Ba1 F4 Mn1 (space group No. 36); vdW-DF2; B0: 52 GPa